First-principles data

## diamond cubic Si in Fd-3m, interstitial B, charge -1, C1 but nearly Cs symmetry, local vibrational mode: the highest of 3
DFT (r2SCAN) results
harmonic vibrational frequency shift on substituting ¹⁰B for the defect's ¹¹B: 33.1 cm⁻¹

## InGaZnO₄ in a low-density amorphous state at 5.53 g/cm³, Zn atom (bonded to 4 O; 3.62 Å from the defect) at interstitial H (charge -1; as H on metal; nearest metals In at 1.9 Å, In at 2.0 Å, Zn at 2.2 Å, Ga at 3.2 Å and Zn at 3.3 Å)
DFT (r2SCAN) results
remark: not checked against measurements; a learned potential made the glass; usually not the lowest form at this charge; without the cell's charged background, about 0.2 eV higher per unit of positive charge; with the core hole its sign may differ
Zn 1s XPS binding energy shift (initial-state approximation) referenced to the mean of all Zn sites in the defect-free film: 0.33 eV
defect-induced initial-state shift in the Zn 1s binding energy of the same atom: -0.01 eV

## a-Si₃N₄ with 4.3 NH₂/nm² and 4.3 NH/nm², reaction [C4H10N]H* + Ru(EtCp)2 → [C4H10N]Ru(EtCp)* + EtCpH (Ru(EtCp)2 = bis(ethylcyclopentadienyl)ruthenium) at a full inhibitor layer of butylamine (bound by BuNH2 → C4H11N*; 1.7 per nm²), less one molecule per cell,, surface cell area 1.16 nm², p = 10 Pa
transition-state theory on optB88-vdW//r²SCAN+rVV10 results
remark: not checked against measurements; from a constrained structure, not a true saddle; its edge-sharing tetrahedra may be unusually reactive; one patch of a glass that a learned potential made; the slab has a lower form; with estimated vibrations
log10 of the surface reaction rate constant relative to the adsorbed state, k in s⁻¹, T = 250 °C: -32.8

## the gas-phase ion-pair formation e⁻ + SiHCl2 → SiCl2⁺ + H⁻ + e⁻
r²SCAN-D4//ωB97X-D3(BJ) results
remark: not checked against measurements
thermochemical threshold E_th(0 K): 10.86 eV